At the r2SCAN meta-GGA level, Ag at the Σ7 (321)[-111] symmetric tilt grain boundary in bcc Mo (substituting for Mo, 5.38 solute atoms per nm²) (remark: the solute changed the boundary's structure) shows a smallest distance between two Ag atoms of 2.73 Å, a d_min(Ag-Mo) of 2.78 Å, a q_Bader(Ag solute) of -0.32 e and an additional expansion perpendicular to the boundary plane vs. the clean boundary of 0.08 Å.